{"formula": "lanthanum tantalum niobium germanide LaTaNbGe2", "sg": "I-4m2, tetragonal", "xc": "r2SCAN", "unscreened Drude plasma energy [eV]": 3.58, "lowest unscreened intraband plasma energy over electric-field directions [eV]": 2.05, "lowest plasmon energy [eV]": 16.16, "solar energy absorption of an opaque layer [%]": 48, "visible light transmission (VLT) through a 10 nm film [%]": 21, "width of the energy range where the principal components of Re ε differ in sign [eV]": 0.19}
{"formula": "Sc2Mg2PtAuZn2", "sg": "P-4m2", "xc": "r2SCAN", "unscreened Drude plasma energy [eV]": 5.41, "lowest plasmon energy [eV]": 12.81, "plasmonic FOM (−Re ε/Im ε) at 633 nm": 0.82, "solar energy absorption of an opaque layer [%]": 35, "visible light transmission (VLT) through a 10 nm film [%]": 47, "width of the energy range where the principal components of Re ε differ in sign [eV]": 0.00}
{"formula": "Ti-Mo-Rh compound Ti5MoRh4", "sg": "P4/mmm, tetragonal", "xc": "r2SCAN", "unscreened Drude plasma energy [eV]": 4.13, "lowest unscreened intraband plasma energy over electric-field directions [eV]": 2.21, "lowest plasmon energy [eV]": 11.08, "solar energy absorption of an opaque layer [%]": 41, "visible light transmission (VLT) through a 10 nm film [%]": 22, "width of the energy range where the principal components of Re ε differ in sign [eV]": 0.00}
{"formula": "neptunium manganese germanide NpMn2Ge2", "sg": "I4/mmm, tetragonal", "xc": "r2SCAN", "unscreened Drude plasma energy [eV]": 1.69, "lowest plasmon energy [eV]": 15.78, "solar energy absorption of an opaque layer [%]": 50, "visible light transmission (VLT) through a 10 nm film [%]": 26, "⟨ε2^inter⟩ (800–2500 nm)": 29}
{"formula": "ZrPtSi3", "sg": "P2/m", "xc": "r2SCAN", "unscreened Drude plasma energy [eV]": 3.23, "lowest unscreened intraband plasma energy over electric-field directions [eV]": 2.31, "lowest plasmon energy [eV]": 19.39, "solar energy absorption of an opaque layer [%]": 44, "visible light transmission (VLT) through a 10 nm film [%]": 21, "width of the energy range where the principal components of Re ε differ in sign [eV]": 0.00}
{"formula": "VFePd2", "sg": "P4/mmm", "xc": "r2SCAN", "unscreened Drude plasma energy [eV]": 3.61, "lowest unscreened intraband plasma energy over electric-field directions [eV]": 3.42, "lowest plasmon energy [eV]": 10.23, "plasmonic FOM (−Re ε/Im ε) at 633 nm": 0.04, "solar energy absorption of an opaque layer [%]": 37, "visible light transmission (VLT) through a 10 nm film [%]": 12}
{"formula": "CaZrAu2Ga2", "sg": "P-6m2", "xc": "r2SCAN", "unscreened Drude plasma energy [eV]": 3.69, "lowest unscreened intraband plasma energy over electric-field directions [eV]": 3.19, "lowest plasmon energy [eV]": 13.01, "solar energy absorption of an opaque layer [%]": 50, "visible light transmission (VLT) through a 10 nm film [%]": 23, "width of the energy range where the principal components of Re ε differ in sign [eV]": 0.00}
{"formula": "Rh6AuGa5", "sg": "Cmmm", "xc": "r2SCAN", "unscreened Drude plasma energy [eV]": 4.13, "lowest unscreened intraband plasma energy over electric-field directions [eV]": 3.93, "lowest plasmon energy [eV]": 18.56, "solar energy absorption of an opaque layer [%]": 46, "visible light transmission (VLT) through a 10 nm film [%]": 24, "width of the energy range where the principal components of Re ε differ in sign [eV]": 0.00}
{"formula": "MgRh2Zn", "sg": "P4/mmm", "xc": "r2SCAN", "unscreened Drude plasma energy [eV]": 6.49, "lowest unscreened intraband plasma energy over electric-field directions [eV]": 6.28, "lowest plasmon energy [eV]": 16.34, "plasmonic FOM (−Re ε/Im ε) at 633 nm": 0.35, "solar energy absorption of an opaque layer [%]": 33, "visible light transmission (VLT) through a 10 nm film [%]": 36}
{"formula": "Y4GeAs3", "sg": "Pm-3m, cubic", "xc": "r2SCAN", "unscreened Drude plasma energy [eV]": 3.30, "lowest plasmon energy [eV]": 16.06, "solar energy absorption of an opaque layer [%]": 61, "visible light transmission (VLT) through a 10 nm film [%]": 48, "⟨ε2^inter⟩ (800–2500 nm)": 15}
{"formula": "yttrium iron carbide YFe2C2", "sg": "Fddd, orthorhombic", "xc": "r2SCAN", "unscreened Drude plasma energy [eV]": 3.15, "lowest unscreened intraband plasma energy over electric-field directions [eV]": 2.48, "lowest plasmon energy [eV]": 11.69, "solar energy absorption of an opaque layer [%]": 47, "visible light transmission (VLT) through a 10 nm film [%]": 24, "width of the energy range where the principal components of Re ε differ in sign [eV]": 0.00}
{"formula": "La-Pd-Au-Al compound LaPdAuAl2", "sg": "P4/nmm, tetragonal", "xc": "r2SCAN", "unscreened Drude plasma energy [eV]": 4.68, "lowest unscreened intraband plasma energy over electric-field directions [eV]": 3.66, "lowest plasmon energy [eV]": 3.18, "width of the transparent window on the high-energy side of the plasmon [eV]": 0.00, "plasmonic FOM (−Re ε/Im ε) at 633 nm": 0.45, "solar energy absorption of an opaque layer [%]": 35}
{"formula": "cesium manganese phosphide CsMn2P2", "sg": "I4/mmm, tetragonal", "xc": "r2SCAN", "unscreened Drude plasma energy [eV]": 1.62, "lowest unscreened intraband plasma energy over electric-field directions [eV]": 0.57, "solar energy absorption of an opaque layer [%]": 70, "visible light transmission (VLT) through a 10 nm film [%]": 56, "⟨ε2^inter⟩ (800–2500 nm)": 4.1}
{"formula": "hafnium gold indium carbide Hf4AuInC2", "sg": "P-6m2, hexagonal", "xc": "r2SCAN", "unscreened Drude plasma energy [eV]": 4.04, "lowest unscreened intraband plasma energy over electric-field directions [eV]": 2.24, "lowest plasmon energy [eV]": 14.81, "solar energy absorption of an opaque layer [%]": 47, "visible light transmission (VLT) through a 10 nm film [%]": 32, "width of the energy range where the principal components of Re ε differ in sign [eV]": 0.00}
{"formula": "lithium germanide LiGe", "sg": "I4_1/amd, tetragonal", "xc": "r2SCAN", "unscreened Drude plasma energy [eV]": 4.87, "lowest unscreened intraband plasma energy over electric-field directions [eV]": 4.58, "lowest plasmon energy [eV]": 15.48, "solar energy absorption of an opaque layer [%]": 38, "visible light transmission (VLT) through a 10 nm film [%]": 17, "width of the energy range where the principal components of Re ε differ in sign [eV]": 0.00}
{"formula": "Ca-Ni-Ga compound CaNiGa2", "sg": "Cmcm, orthorhombic", "xc": "r2SCAN", "unscreened Drude plasma energy [eV]": 5.03, "lowest unscreened intraband plasma energy over electric-field directions [eV]": 3.86, "lowest plasmon energy [eV]": 13.66, "plasmonic FOM (−Re ε/Im ε) at 633 nm": 0.37, "solar energy absorption of an opaque layer [%]": 40, "visible light transmission (VLT) through a 10 nm film [%]": 37}
{"formula": "Sc-Ag-In compound ScAg4In", "sg": "P6/mmm, hexagonal", "xc": "r2SCAN", "unscreened Drude plasma energy [eV]": 5.14, "lowest unscreened intraband plasma energy over electric-field directions [eV]": 4.21, "lowest plasmon energy [eV]": 9.55, "plasmonic FOM (−Re ε/Im ε) at 633 nm": 0.84, "solar energy absorption of an opaque layer [%]": 33, "visible light transmission (VLT) through a 10 nm film [%]": 45}
{"formula": "Tb-Cu-Sn compound Tb3Cu4Sn4", "sg": "Immm, orthorhombic", "xc": "r2SCAN", "unscreened Drude plasma energy [eV]": 3.15, "lowest unscreened intraband plasma energy over electric-field directions [eV]": 2.49, "lowest plasmon energy [eV]": 14.25, "solar energy absorption of an opaque layer [%]": 50, "visible light transmission (VLT) through a 10 nm film [%]": 24, "width of the energy range where the principal components of Re ε differ in sign [eV]": 0.00}
{"formula": "strontium silver gold germanide Sr2AgAu6Ge", "sg": "C2/m, monoclinic", "xc": "r2SCAN", "unscreened Drude plasma energy [eV]": 3.79, "lowest unscreened intraband plasma energy over electric-field directions [eV]": 2.76, "plasmonic FOM (−Re ε/Im ε) at 633 nm": 0.67, "solar energy absorption of an opaque layer [%]": 35, "visible light transmission (VLT) through a 10 nm film [%]": 31, "width of the energy range where the principal components of Re ε differ in sign [eV]": 0.00}
{"formula": "Sr-Ag-In compound Sr4AgIn12", "sg": "Im-3m, cubic", "xc": "r2SCAN", "unscreened Drude plasma energy [eV]": 4.58, "lowest plasmon energy [eV]": 11.14, "plasmonic FOM (−Re ε/Im ε) at 633 nm": 1.2, "solar energy absorption of an opaque layer [%]": 23, "visible light transmission (VLT) through a 10 nm film [%]": 26, "⟨ε2^inter⟩ (800–2500 nm)": 65}
{"formula": "ordered Pd7Ga0.5Al0.5", "sg": "P4/mmm, tetragonal", "xc": "r2SCAN", "unscreened Drude plasma energy [eV]": 4.91, "lowest unscreened intraband plasma energy over electric-field directions [eV]": 4.50, "plasmonic FOM (−Re ε/Im ε) at 633 nm": 0.69, "solar energy absorption of an opaque layer [%]": 30, "visible light transmission (VLT) through a 10 nm film [%]": 25, "width of the energy range where the principal components of Re ε differ in sign [eV]": 0.00}
{"formula": "strontium copper silver germanide SrCuAgGe2", "sg": "I-4m2, tetragonal", "xc": "r2SCAN", "unscreened Drude plasma energy [eV]": 5.58, "lowest unscreened intraband plasma energy over electric-field directions [eV]": 5.05, "lowest plasmon energy [eV]": 13.45, "solar energy absorption of an opaque layer [%]": 46, "visible light transmission (VLT) through a 10 nm film [%]": 41, "width of the energy range where the principal components of Re ε differ in sign [eV]": 0.00}
{"formula": "strontium platinum bismuth antimonide Sr2Pt4BiSb3", "sg": "P-4m2, tetragonal", "xc": "r2SCAN", "unscreened Drude plasma energy [eV]": 3.95, "lowest unscreened intraband plasma energy over electric-field directions [eV]": 2.82, "lowest plasmon energy [eV]": 13.36, "plasmonic FOM (−Re ε/Im ε) at 633 nm": 0.28, "solar energy absorption of an opaque layer [%]": 42, "visible light transmission (VLT) through a 10 nm film [%]": 38}
{"formula": "YMg3Rh8", "sg": "R3m", "xc": "r2SCAN", "unscreened Drude plasma energy [eV]": 4.75, "lowest unscreened intraband plasma energy over electric-field directions [eV]": 4.59, "lowest plasmon energy [eV]": 9.41, "plasmonic FOM (−Re ε/Im ε) at 633 nm": 0.72, "solar energy absorption of an opaque layer [%]": 29, "visible light transmission (VLT) through a 10 nm film [%]": 19}
{"formula": "Lu-Rh-Sn compound LuRhSn", "sg": "P-62m, hexagonal", "xc": "r2SCAN", "unscreened Drude plasma energy [eV]": 3.58, "lowest unscreened intraband plasma energy over electric-field directions [eV]": 3.19, "lowest plasmon energy [eV]": 15.76, "solar energy absorption of an opaque layer [%]": 50, "visible light transmission (VLT) through a 10 nm film [%]": 26, "width of the energy range where the principal components of Re ε differ in sign [eV]": 0.00}
{"formula": "barium palladium arsenide BaPdAs", "sg": "P-6m2, hexagonal", "xc": "r2SCAN+rVV10", "unscreened Drude plasma energy [eV]": 4.33, "lowest unscreened intraband plasma energy over electric-field directions [eV]": 1.25, "lowest plasmon energy [eV]": 1.68, "onset of interband transitions [eV]": 0.44, "width of the transparent window on the high-energy side of the plasmon [eV]": 0.00, "solar energy absorption of an opaque layer [%]": 50}
{"formula": "Rh-Zn compound RhZn15", "sg": "P-6m2, hexagonal", "xc": "r2SCAN", "unscreened Drude plasma energy [eV]": 6.31, "lowest plasmon energy [eV]": 13.73, "plasmonic FOM (−Re ε/Im ε) at 633 nm": 0.26, "solar energy absorption of an opaque layer [%]": 28, "visible light transmission (VLT) through a 10 nm film [%]": 13, "width of the energy range where the principal components of Re ε differ in sign [eV]": 0.00}
{"formula": "potassium strontium niobium oxide KSr2Nb3O9", "sg": "P-3m1, trigonal", "xc": "r2SCAN", "unscreened Drude plasma energy [eV]": 3.98, "lowest unscreened intraband plasma energy over electric-field directions [eV]": 3.90, "lowest plasmon energy [eV]": 2.02, "width of the transparent window on the high-energy side of the plasmon [eV]": 2.47, "plasmonic FOM (−Re ε/Im ε) at 633 nm": 1.3, "solar energy absorption of an opaque layer [%]": 42}
{"formula": "Mg-Pd compound MgPd5", "sg": "Cmmm, orthorhombic", "xc": "r2SCAN", "unscreened Drude plasma energy [eV]": 4.88, "lowest unscreened intraband plasma energy over electric-field directions [eV]": 4.19, "lowest plasmon energy [eV]": 7.24, "plasmonic FOM (−Re ε/Im ε) at 633 nm": 0.66, "solar energy absorption of an opaque layer [%]": 30, "visible light transmission (VLT) through a 10 nm film [%]": 25}
{"formula": "hafnium nickel arsenide Hf4Ni3As8", "sg": "P-4m2, tetragonal", "xc": "r2SCAN", "unscreened Drude plasma energy [eV]": 4.23, "lowest unscreened intraband plasma energy over electric-field directions [eV]": 1.91, "lowest plasmon energy [eV]": 19.71, "plasmonic FOM (−Re ε/Im ε) at 633 nm": 0.12, "solar energy absorption of an opaque layer [%]": 39, "visible light transmission (VLT) through a 10 nm film [%]": 24}
{"formula": "terbium palladium phosphide Tb3Pd7P4", "sg": "C2/m, monoclinic", "xc": "r2SCAN", "unscreened Drude plasma energy [eV]": 2.61, "lowest unscreened intraband plasma energy over electric-field directions [eV]": 2.19, "lowest plasmon energy [eV]": 15.99, "solar energy absorption of an opaque layer [%]": 51, "visible light transmission (VLT) through a 10 nm film [%]": 31, "width of the energy range where the principal components of Re ε differ in sign [eV]": 0.00}
{"formula": "Sc-Ta-Fe compound ScTaFe2", "sg": "P4/mmm, tetragonal", "xc": "r2SCAN", "unscreened Drude plasma energy [eV]": 2.87, "lowest plasmon energy [eV]": 16.39, "solar energy absorption of an opaque layer [%]": 45, "visible light transmission (VLT) through a 10 nm film [%]": 17, "⟨ε2^inter⟩ (800–2500 nm)": 32}